Simulation summary

- ordered W0.5Mo0.5Te2 (P-6m2, #187): rev-vdW-DF2 (remark: doubtful) directional harmonic mean hole mass ⟨1/mh*⟩⁻¹ 1.418 m_e
- AlB3N3P (Imm2, #44): r2SCAN directional harmonic mean hole mass ⟨1/mh*⟩⁻¹ 0.558 m_e
- In3AlB2N6 (Cm), at 10 GPa: PBEsol directional harmonic mean hole mass ⟨1/mh*⟩⁻¹ 0.464 m_e
- LaYAl2O6 (R32, #155): LAK (remark: doubtful) directional harmonic mean hole mass ⟨1/mh*⟩⁻¹ 1.717 m_e
- ordered Hf0.25Zr0.25Ti0.5O2 (Cmm2, #35), uniaxial [100] strain of +0.5%: AM05 directional harmonic mean hole mass ⟨1/mh*⟩⁻¹ 2.294 m_e
- In4Se3S, sheet, +0.8% biaxial strain in its plane: r2SCAN (remark: doubtful) directional harmonic mean hole mass ⟨1/mh*⟩⁻¹ 5.064 m_e
- ordered W0.75Mo0.25SSe (Pm, #6), uniaxial [010] strain of -1.5%: LDA directional harmonic mean hole mass ⟨1/mh*⟩⁻¹ 0.825 m_e
- ordered Mg0.2Zn0.8S0.8Se0.2 (R3m, #160), -0.75% (10-10) biaxial strain: PBEsol directional harmonic mean hole mass ⟨1/mh*⟩⁻¹ 0.400 m_e, strain energy per atom 1.004 meV/atom, average in-plane normal stress (+ tensile, − compressive) -0.926 GPa
- CaCO3 (calcium carbonate) (Pnma, #62), under biaxial strain of +2.4% in the (001) plane, other dimensions fixed: SCAN (remark: doubtful) directional harmonic mean hole mass ⟨1/mh*⟩⁻¹ 3.035 m_e
- ZrCl4 (zirconium tetrachloride) (P2/c, #13), at a pressure of 1.5 GPa: GLLB-SC (remark: doubtful) directional harmonic mean hole mass ⟨1/mh*⟩⁻¹ 1.579 m_e
- Ga3P2As (Imm2, #44), uniaxial [001] strain of -1.2%: PBE directional harmonic mean hole mass ⟨1/mh*⟩⁻¹ 0.153 m_e, strain energy per atom 0.942 meV/atom, tension-positive uniaxial stress -1.029 GPa
- BiBr (C2/m): rev-vdW-DF2 directional harmonic mean hole mass ⟨1/mh*⟩⁻¹ 0.429 m_e
- Pb2ZnI6 (P3m1): LDA directional harmonic mean hole mass ⟨1/mh*⟩⁻¹ 0.588 m_e
- ordered Zr0.5Hf0.25Ti0.25O2 (P1, #1): TPSS directional harmonic mean hole mass ⟨1/mh*⟩⁻¹ 2.866 m_e
- InTaS2Se2 (Pm, #6): r2SCAN+D3(BJ) directional harmonic mean hole mass ⟨1/mh*⟩⁻¹ 0.413 m_e
- BaSrHfSnO6 (Pmmm, #47), uniaxial [010] strain of -0.8%: PBEsol (remark: doubtful) directional harmonic mean hole mass ⟨1/mh*⟩⁻¹ 1.143 m_e